Computed values

Task: estimate the GGA-PBE result for the (010) surface of Ge2N2O (Cc) (8.1 Å film) (remark: doubtful: it includes the strain energy of another functional's geometry).
Answer: surface energy per unit area 1.39 J/m2

Q: What does GGA-PBEsol give for a (1 1 0) slab of VTaC2 (#123) (film thickness 8.7 Å) (remark: doubtful: it includes the strain energy of another functional's geometry)?
A: The surface energy per unit area is 1.64 J/m2.

Q: What does PET-MAD-S 1.6 (machine-learned potential) give for a (0 1 0) slab of ordered Hf0.5Ti0.5Si2 (#38) (film thickness 5.4 Å)?
A: The surface energy per unit area is 2.18 J/m2.

Q: What does GGA-PBEsol give for a (1 0 0) slab of NaLiGa2Te4 (#82) (film thickness 16.9 Å)?
A: The surface energy per unit area is 0.34 J/m2.

Task: estimate the r2SCAN meta-GGA result for a (11-20) slab of MgZn3S2Se2 (#156) (film thickness 10.0 Å) (remark: doubtful: it includes the strain energy of another functional's geometry).
Answer: surface energy per unit area 0.41 J/m2

Task: estimate the PBE+D3 result for the (11-20) surface of LiCaAlF6 (P312) (7.5 Å film) (remark: doubtful: it includes the strain energy of another functional's geometry).
Answer: surface energy per unit area 0.91 J/m2

Q: What does MACE-MPA-0 (machine-learned potential) give for the (11-20) surface of MgZn2O3 (P3m1) (4.8 Å film)?
A: The surface energy per unit area is 1.11 J/m2.

Task: estimate the PET-OMat-S (machine-learned potential) result for a (1 0 0) slab of ordered W0.5Mo0.5Si2 (#12) (film thickness 3.9 Å).
Answer: surface energy per unit area 2.23 J/m2

Task: estimate the GGA-PBEsol result for a (1 1 0) slab of Li4SrN2 (#141) (film thickness 6.7 Å).
Answer: surface energy per unit area 1.45 J/m2

Q: What does DFT-LDA give for a (1 0 0) slab of monoclinic Ga2O3 (film thickness 5.9 Å)?
A: The surface energy per unit area is 0.71 J/m2.

Task: estimate the DFT-LDA result for a (0 1 0) slab of ordered AlP0.25As0.75 (#8) (film thickness 6.0 Å) (remark: doubtful: it includes the strain energy of another functional's geometry).
Answer: surface energy per unit area 0.91 J/m2

Q: What does r2SCAN meta-GGA give for a (1 0 0) slab of W2MoGe2Si4 (#42) (film thickness 6.9 Å)?
A: The surface energy per unit area is 2.15 J/m2.

Q: What does PET-MAD-S 1.6 (machine-learned potential) give for the (10-10) surface of Mo3InSe3 (P63/m) (15.2 Å film)?
A: The surface energy per unit area is 0.10 J/m2.

Task: estimate the PET-OMat-S (machine-learned potential) result for a (1 0 0) slab of PtNiSi2 (#31) (film thickness 7.0 Å).
Answer: surface energy per unit area 1.50 J/m2

Q: What does GGA-PBE give for a (1 0 0) slab of orthorhombic RhGe (film thickness 8.5 Å) (remark: doubtful: it includes the strain energy of another functional's geometry)?
A: The surface energy per unit area is 1.92 J/m2.

Q: What does GGA-PBE give for a (11-20) slab of MnZnOS (#156) (film thickness 3.6 Å)?
A: The surface energy per unit area is 0.32 J/m2.

Task: estimate the AM05 result for the (010) surface of Li2PdO2 (Immm) (5.7 Å film) (remark: doubtful: it includes the strain energy of another functional's geometry).
Answer: surface energy per unit area 0.76 J/m2

Q: What does GGA-PBE give for a (0 1 0) slab of SnGeSeTe (#8) (film thickness 10.4 Å) (remark: doubtful: it includes the strain energy of another functional's geometry)?
A: The surface energy per unit area is 0.22 J/m2.

Task: estimate the GGA-PBEsol result for a (1 0 0) slab of CdHgZnTe3 (#44) (film thickness 6.7 Å).
Answer: surface energy per unit area 0.27 J/m2

Task: estimate the PET-OMat-S (machine-learned potential) result for a (1 1 0) slab of hafnon (HfSiO4) (film thickness 11.6 Å).
Answer: surface energy per unit area 1.22 J/m2

Q: What does r2SCAN meta-GGA give for a (1 1 0) slab of cubic double perovskite Ba2CaMoO6 (film thickness 8.8 Å)?
A: The surface energy per unit area is 1.06 J/m2.

Task: estimate the GGA-PBE result for the (11-20) surface of PtSeTe (P3m1) (3.9 Å film) (remark: doubtful: it includes the strain energy of another functional's geometry).
Answer: surface energy per unit area 0.60 J/m2

Q: What does GGA-PBEsol give for a (11-20) slab of LiMoC2 (#166) (film thickness 4.6 Å)?
A: The surface energy per unit area is 1.77 J/m2.

Q: What does GGA-PBE give for the (11-20) surface of In2Al3Sb5 (R3m) (9.0 Å film)?
A: The surface energy per unit area is 0.42 J/m2.

Q: What does DFT-LDA give for the (110) surface of Na3Bi (Fm-3m) (13.4 Å film) (remark: doubtful: it includes the strain energy of another functional's geometry)?
A: The surface energy per unit area is 0.48 J/m2.

Task: estimate the GGA-PBE result for a (1 1 0) slab of NiCuAl2 (#123) (film thickness 8.3 Å).
Answer: surface energy per unit area 1.28 J/m2

Task: estimate the PET-OMAD-S (machine-learned potential) result for the (010) surface of In2Ga (Fmmm) (7.2 Å film) (remark: doubtful).
Answer: surface energy per unit area 0.40 J/m2

Task: estimate the GGA-PBEsol result for a (0 0 1) slab of Pd2Au (#63) (film thickness 5.9 Å).
Answer: surface energy per unit area 1.72 J/m2

Task: estimate the SevenNet-l3i5 (machine-learned potential) result for a (0001) slab of Mn3Ge (#194) (film thickness 6.2 Å).
Answer: surface energy per unit area 1.81 J/m2

Task: estimate the r2SCAN meta-GGA result for the (100) surface of RuNi2Al3 (Cmmm) (8.1 Å film).
Answer: surface energy per unit area 2.11 J/m2

Q: What does optB88-vdW give for the (010) surface of orthorhombic MgSiN2 (Pna21) (16.2 Å film) (remark: doubtful: it includes the strain energy of another functional's geometry)?
A: The surface energy per unit area is 2.25 J/m2.

Q: What does EAM (force field) give for a (0 1 0) slab of CoPt2Ni2 (#44) (film thickness 5.4 Å)?
A: The surface energy per unit area is 2.35 J/m2.